Calculated properties

A defect pair of aluminum-site zirconium and the hydrogen interstitial in alpha-Al$_{2}$O$_{3}$ was studied in r²SCAN, where its metastable (+/2+) CTL above the VBM equals 4.36 eV and its metastable (0/+) CTL above the VBM equals 2.36 eV.
Within r²SCAN, C on O's site next to C on O's site in monoclinic HfO2 (P21/c) (remark: C_O–C_O(+8) may not be converged; the host may rearrange around C_O–C_O(+8); a level of C_O–C_O may be missing) is found to have a metastable (7+/8+) CTL above the VBM of -0.24 eV.